Computed values

tetragonal AlPd6Ta [P4/mmm], -1% uniaxial strain along [001] | r2SCAN | mean lateral strain ε_lat: 0.352 %
Sr2Pb2SiGe [Imma] | MACE-MPA-0 (machine-learned potential) (remark: without LO-TO splitting) | top zone-centre optical mode: 170 cm^-1